At the r2SCAN+U level, orthorhombic CaBiMn₂O₆ in Pmn2₁ shows a logarithmic volume derivative of the magnetic moment of 0.51 and a bulk modulus −V(∂P/∂V) of 176 GPa.
According to DFT (r2SCAN), orthorhombic SrCo₂GaN in Cmcm has a logarithmic volume derivative of the magnetic moment of 1.71 and a bulk modulus −V(∂P/∂V) of 96.5 GPa.
At the DFT (r2SCAN) level, monoclinic Bi₅Ir₂O₁₂ in C2/m shows a logarithmic volume derivative of the magnetic moment of 4.81 and a bulk modulus −V(∂P/∂V) of 119 GPa.
At the DFT (r2SCAN) level, MnNi3Zn4 in Immm shows a logarithmic volume derivative of the magnetic moment of 0.36 and a bulk modulus −V(∂P/∂V) of 145 GPa.
At the DFT (r2SCAN) level, V3Ru2 in P4/mmm shows a logarithmic volume derivative of the magnetic moment of 4.90 and a bulk modulus −V(∂P/∂V) of 246 GPa.
At the r2SCAN+rVV10 level, monoclinic MnSnSe₃ in P2₁/m shows a logarithmic volume derivative of the magnetic moment of 0.21 and a bulk modulus −V(∂P/∂V) of 32.5 GPa.
According to DFT (r2SCAN), tetragonal TiPd₅Zn₄ in P4/mmm has a logarithmic volume derivative of the magnetic moment of 0.75 and a bulk modulus −V(∂P/∂V) of 161 GPa.
At the DFT (r2SCAN) level, rhombohedral Fe₂Ge₃ in R3̄c shows a logarithmic volume derivative of the magnetic moment of 2.55 and a bulk modulus −V(∂P/∂V) of 84.4 GPa.
At the DFT (r2SCAN) level, rhombohedral VMnCo₄Ga₂ in R3̄m shows a logarithmic volume derivative of the magnetic moment of 1.03 and a bulk modulus −V(∂P/∂V) of 188 GPa.
At the DFT (r2SCAN) level, MnAl10 in Fd-3m shows a logarithmic volume derivative of the magnetic moment of 2.61 and a bulk modulus −V(∂P/∂V) of 81.8 GPa.
At the DFT (r2SCAN) level, tetragonal Zr₄CoAg in P4/mmm shows a logarithmic volume derivative of the magnetic moment of 1.21 and a bulk modulus −V(∂P/∂V) of 111 GPa.
At the DFT (r2SCAN) level, orthorhombic Co₅IrGa₆ in Cmmm shows a logarithmic volume derivative of the magnetic moment of 2.62 and a bulk modulus −V(∂P/∂V) of 188 GPa.